Computed values

Task: estimate the TASK result for O-deficient site (V_O) with added S close to the a-SiO₂/a-InGaZnO₄ interface (within non-crystalline InGaZnO₄, 0.7 Å from interface no. 2) (remark: one site in one model; shallow levels aren't counted).
Answer: lowest-formation-energy charge state with the Fermi level at the valence band edge of amorphous InGaZnO₄ 2 e and defect charge state with the Fermi level at the conduction band edge of amorphous InGaZnO₄ 0.00 e